Computed values

r2SCANh gives lithium disulfide [P1̄] (fixed LiSe cell) a calculated Eg of 2.90 eV.
HSE06 gives W₂VNb [F4̄3m] a bulk modulus of 260 GPa.